Simulation summary

ordered Ge1.5Si1.5N4 (space group Pm) / GGA-PBE / computed band gap: 3.34 eV
Fe4S3F5 (space group Cmcm) / GGA-PBEsol (remark: not the ground state) / volume: 14.1 Å³/atom
K2VO3F (space group Pnma) / PBE+U / lattice constant a: 8.063 Å / lattice constant b: 6.344 Å / lattice constant c: 10.46 Å
Ga2PBr (space group P-6m2) / rev-vdW-DF2 / volume: 29.9 Å³/atom
ordered Zr0.5Ti0.5CrN2 (space group P2/m) / r²SCAN (remark: doubtful) / density of states within about 0.2 eV of the Fermi level: 0.230 states/eV per atom / spin polarisation near the Fermi level: -76.64 % / largest spin moment on one atom: 2.520 μB
ordered In0.75Ga0.25Te0.875S0.125 (space group Amm2), under uniaxial strain of +2% in the [100] direction / HSE / computed smallest direct gap: 0.420 eV
B4Al2N5P (space group P3m1) / DFT-LDA / volume: 8.2 Å³/atom
anatase-type tin dioxide / GGA-PBEsol / lowest optical phonon at the zone centre (negative if imaginary): 144.4 cm⁻¹ / mean electronic relative permittivity: 4.183 / long-wavelength refractive index (mean over directions): 2.045; vs observed: SnO2 (cassiterite, P42/mnm): refractive index = 1.9968 (at 589 nm); SnO2 (rutile, P42/mnm): electronic permittivity = 4 (directional average)
ordered Hf1.5Ti0.5AlC (space group P-3m1), (0001) in-plane biaxial strain of +1.5% / PET-OMAD-S (machine-learned potential) / volume: 16.0 Å³/atom
AlN (aluminum nitride), ultrathin sheet / GGA-PBEsol / lowest optical phonon at the zone centre (negative if imaginary): 407.5 cm⁻¹
CsSc2P2 (space group I4/mmm) / MACE-MPA-0 (machine-learned potential) (remark: doubtful: it relaxed to a cell whose proportions differ from the given one's by over 8%) / bulk modulus: 29 GPa
SnZnO2 (space group Cm), 12 GPa / r²SCAN (remark: doubtful: this method may have relaxed the cell to another structure than the given one) / enthalpy relative to the R-3m structure: -239.6 meV/atom
ordered AlAs0.5Sb0.5 (space group P-4m2) / MACE-MPA-0 (machine-learned potential) (remark: without LO-TO splitting) / highest zone-center phonon frequency: 310 cm-1
ordered In0.25Al0.75N (space group P3m1) / PET-MAD-S 1.6 (machine-learned potential) / formation energy: -1.18 eV/atom
Al3P2As (space group P3m1), +2.25% biaxial strain in the (10-10) plane / DFT-LDA / computed band gap: 1.01 eV
BaSr2Ru3O9 (space group P4/mmm), -0.8% biaxial strain in the (100) plane / MACE-MPA-0 (machine-learned potential) / energy relative to the unstrained cell: 1.114 meV/atom / mean in-plane stress, positive in tension: -1.750 GPa